PdPtSe2 in P42/m
functional: HSE06 hybrid DFT
total magnetic moment per atom: 0.00 μ_B/atom

GeSi$_7$C$_8$ in P6$_3$mc, hexagonal
functional: HSE06 hybrid DFT
total magnetic moment per atom: 0.00 μ_B/atom

PbLaBi$_3$Nb$_2$O$_{11}$Te in P2$_1$, monoclinic
functional: r2SCAN meta-GGA
total magnetic moment per atom: 0.00 μ_B/atom

Mg$_2$BN$_2$Cl in P$\bar{6}$m2, hexagonal
functional: HSE06 hybrid DFT
total magnetic moment per atom: 0.00 μ_B/atom

MgCdZn2P4 in P21
functional: r2SCAN meta-GGA
total magnetic moment per atom: 0.00 μ_B/atom

BaIn$_4$Te$_7$ in Pmn2$_1$, orthorhombic
functional: r2SCAN+rVV10
total magnetic moment per atom: 0.00 μ_B/atom

La$_2$GaN$_3$ in C2/c, monoclinic
functional: r2SCAN meta-GGA
total magnetic moment per atom: 0.00 μ_B/atom

V$_3$BrCl$_2$F$_6$ in C2/m, monoclinic
functional: r2SCAN+U+rVV10
total magnetic moment per atom: 0.00 μ_B/atom

Ge$_2$TeSe in R$\bar{3}$m, rhombohedral
functional: HSE06 hybrid DFT
total magnetic moment per atom: 0.00 μ_B/atom

TbAl$_2$C$_2$ in P$\bar{3}$m1, trigonal
functional: r2SCAN meta-GGA
remark: 4f moments left out
total magnetic moment per atom: 0.00 μ_B/atom

RaPo in Fm$\bar{3}$m, cubic
functional: r2SCAN meta-GGA
total magnetic moment per atom: 0.00 μ_B/atom

LuZn$_2$Hf$_2$F$_{15}$ in P2/c, monoclinic
functional: PBE0
total magnetic moment per atom: 0.00 μ_B/atom